Simulation summary

ZrIrZnAl (F-43m); r²SCAN shifted to the HSE06 gap; coefficient of direct absorption for 589 nm light: 52 per μm; ideal PCE at 0.5 μm absorber thickness (direct transitions only): 3.6 %